- gaseous AlCl3(thf), name: trichloro(tetrahydrofuran)aluminium: PBE0-D3(BJ)//ωB97X-D3(BJ) (remark: not checked against measurements) vertical ionization energy 10.24 eV, adiabatic ionization energy 9.73 eV
- gaseous W(CO)2, name: dicarbonyltungsten: PBE0-D3(BJ)//ωB97X-D3(BJ) (remark: not checked against measurements) vertical ionization energy 7.59 eV, vertical electron affinity 1.55 eV, adiabatic electron affinity 1.60 eV, anion vertical detachment energy 1.63 eV